Simulation summary

Task: estimate the r2SCAN with HSE06 band edges result for interstitial P in B-Ta2O5 in C2/c (in the growth that favours it most, with chemical potentials relative to the elements of -0.21 eV for P) (remark: a lower state may be missing; not checked against measurements).
Answer: ΔE_f(q = +3) with the Fermi energy at the VBM -7.49 eV, ΔE_f(q = +1) with the Fermi energy at the VBM 1.00 eV, ΔE_f(q = 0) with the Fermi energy at the VBM 4.90 eV, ΔE_f(q = -1) with the Fermi energy at the VBM 8.27 eV and ΔE_f(q = -3) with the Fermi energy at the VBM 17.35 eV

Q: What does r2SCAN+rVV10 with HSE06 band edges give for C on Se's site in cristobalite-like GeSe2 in I-42d (in the growth that favours it most, with chemical potentials relative to the elements of 0 eV for C and -0.42 eV for Se) (remark: not checked against measurements)?
A: The ΔE_f(q = 0) with the Fermi energy at the VBM is 4.25 eV, the ΔE_f(q = -1) with the Fermi energy at the VBM is 5.00 eV, the ΔE_f(q = -2) with the Fermi energy at the VBM is 6.49 eV and the formation energy ΔE_f with the Fermi level at the center of the bandgap is 3.82 eV.

Q: What does r2SCAN with HSE06 band edges give for Sb on Si's site in Si2ON2 in Cmc21 (in the growth that favours it most, with chemical potentials relative to the elements of 0 eV for Sb and -1.69 eV for Si) (remark: not converged with the cell's size; an unsure finite-size correction; not checked against measurements)?
A: The ΔE_f(q = -3) with the Fermi energy at the VBM is 19.95 eV, the ΔE_f(q = -4) with the Fermi energy at the VBM is 26.34 eV and the ΔE_f(q = -5) with the Fermi energy at the VBM is 32.97 eV.

Q: What does r2SCAN with HSE06 band edges give for Mo on the W site in monoclinic WO₃ in No. 14 (optimal growth conditions for doping, Mo at -4.98 eV and W at -5.96 eV on a chemical-potential scale where the pure elements are 0) (remark: not checked against measurements)?
A: The ΔE_f(q = +2) with the Fermi energy at the VBM is -1.22 eV, the ΔE_f(q = 0) with the Fermi energy at the VBM is 0.07 eV and the formation energy ΔE_f with the Fermi level at the center of the bandgap is 0.07 eV.

Task: estimate the r2SCAN with HSE06 band edges result for Li at an interstitial site in α-AlF₃ (at the chemical-potential limit giving the lowest formation energy, Δμ(Li) = -1.27 eV (elemental reference)) (remark: a lower state may be missing; not checked against measurements).
Answer: ΔE_f(q = +1) with the Fermi energy at the VBM -6.43 eV and formation energy ΔE_f with the Fermi level at the center of the bandgap -1.17 eV

Task: estimate the r2SCAN with HSE06 band edges result for P at an interstitial site in alpha-Al₂O₃ (at the chemical-potential limit giving the lowest formation energy, Δμ(P) = 0 eV (elemental reference)) (remark: a lower state may be missing; not converged with the cell's size; not checked against measurements).
Answer: ΔE_f(q = +2) with the Fermi energy at the VBM 0.95 eV, ΔE_f(q = +1) with the Fermi energy at the VBM 4.86 eV, ΔE_f(q = -1) with the Fermi energy at the VBM 16.10 eV, ΔE_f(q = -2) with the Fermi energy at the VBM 23.73 eV and ΔE_f(q = -3) with the Fermi energy at the VBM 30.23 eV

Q: What does r2SCAN with HSE06 band edges give for I on Si's site in diamond cubic Si in Fd-3m (in the growth that favours it most, with chemical potentials relative to the elements of -1.06 eV for I and 0 eV for Si) (remark: not converged with the cell's size; not checked against measurements)?
A: The ΔE_f(q = +2) with the Fermi energy at the VBM is 3.78 eV, the ΔE_f(q = +1) with the Fermi energy at the VBM is 4.18 eV, the ΔE_f(q = 0) with the Fermi energy at the VBM is 5.17 eV and the formation energy ΔE_f with the Fermi level at the center of the bandgap is 4.75 eV.

Task: estimate the r2SCAN with HSE06 band edges result for Cl at an interstitial site in cubic Y₂O₃ in No. 206 (at the chemical-potential limit giving the lowest formation energy, Δμ(Cl) = -1.2 eV (elemental reference)) (remark: a lower state may be missing; the guest may have taken a host atom's site; not checked against measurements).
Answer: ΔE_f(q = +1) with the Fermi energy at the VBM 1.88 eV, ΔE_f(q = -1) with the Fermi energy at the VBM 4.73 eV and formation energy ΔE_f with the Fermi level at the center of the bandgap 1.90 eV

Task: estimate the hybrid DFT (HSE06) result for N on the O site in orthorhombic ZrO₂ in No. 29 (Wyckoff 4a site with 3 Zr + 1 O neighbours, mean distance 2.23 Å, chemical potentials set to the elemental phases) (remark: an unsure finite-size correction; not checked against measurements).
Answer: ΔE_f(q = +5) with the Fermi energy at the VBM -1.72 eV

Q: What does r2SCAN with HSE06 band edges give for C at an interstitial site in β-MoSi₂ in No. 180 (at the chemical-potential limit giving the lowest formation energy, Δμ(C) = -0.1 eV (elemental reference)) (remark: an unsure finite-size correction; a lower state may be missing; not checked against measurements)?
A: The ΔE_f(q = 0) with the Fermi energy at the VBM is 5.08 eV, the ΔE_f(q = -2) with the Fermi energy at the VBM is 5.53 eV and the formation energy ΔE_f with the Fermi level at the center of the bandgap is 4.99 eV.

Q: What does r2SCAN+rVV10 with HSE06 band edges give for Al on the As site in α-As₂Se₃ (4e site, 3 × Se at avg. 2.42 Å, most favorable growth limit for this defect, Δμ(Al) = -2.13 eV, Δμ(As) = 0 eV vs. the elements) (remark: a lower state may be missing; not checked against measurements)?
A: The ΔE_f(q = -1) with the Fermi energy at the VBM is 2.87 eV and the ΔE_f(q = -2) with the Fermi energy at the VBM is 4.38 eV.

Task: estimate the r2SCAN with HSE06 band edges result for Cu at an interstitial site in orthorhombic Ta₃N₅ (at the chemical-potential limit giving the lowest formation energy, Δμ(Cu) = 0 eV (elemental reference)) (remark: a lower state may be missing; not checked against measurements).
Answer: ΔE_f(q = +3) with the Fermi energy at the VBM -1.67 eV, ΔE_f(q = +2) with the Fermi energy at the VBM -1.34 eV, ΔE_f(q = +1) with the Fermi energy at the VBM -0.77 eV and formation energy ΔE_f with the Fermi level at the center of the bandgap 0.37 eV

Task: estimate the r2SCAN with HSE06 band edges result for S on O's site in anatase TiO2 in I41/amd (in the growth that favours it most, with chemical potentials relative to the elements of -0.67 eV for S and -3.44 eV for O) (remark: not checked against measurements).
Answer: ΔE_f(q = +4) with the Fermi energy at the VBM -7.29 eV, ΔE_f(q = +3) with the Fermi energy at the VBM -4.46 eV, ΔE_f(q = +2) with the Fermi energy at the VBM -2.88 eV, ΔE_f(q = +1) with the Fermi energy at the VBM -0.06 eV and ΔE_f(q = 0) with the Fermi energy at the VBM 1.57 eV

Task: estimate the hybrid DFT (HSE06) result for F at an interstitial site in hexagonal La₂O₃ in No. 164 (using elemental reference phases for the atomic chemical potentials) (remark: a lower state may be missing; the guest may have taken a host atom's site; not checked against measurements).
Answer: ΔE_f(q = +3) with the Fermi energy at the VBM -4.44 eV, ΔE_f(q = +2) with the Fermi energy at the VBM -4.31 eV and ΔE_f(q = +1) with the Fermi energy at the VBM -3.84 eV

Q: What does r2SCAN+rVV10 with HSE06 band edges give for Ar at an interstitial site in 2H-MoS₂ (at the chemical-potential limit giving the lowest formation energy, Δμ(Ar) = 0 eV (elemental reference)) (remark: a lower state may be missing; not converged with the cell's size; not checked against measurements)?
A: The ΔE_f(q = 0) with the Fermi energy at the VBM is 3.85 eV and the formation energy ΔE_f with the Fermi level at the center of the bandgap is 3.85 eV.

Q: What does r2SCAN with HSE06 band edges give for As at an interstitial site in alpha-Ga₂O₃ in No. 167 (at the chemical-potential limit giving the lowest formation energy, Δμ(As) = 0 eV (elemental reference)) (remark: a lower state may be missing; an unsure finite-size correction; not checked against measurements)?
A: The ΔE_f(q = +4) with the Fermi energy at the VBM is -5.52 eV, the ΔE_f(q = +3) with the Fermi energy at the VBM is -3.81 eV and the formation energy ΔE_f with the Fermi level at the center of the bandgap is 3.15 eV.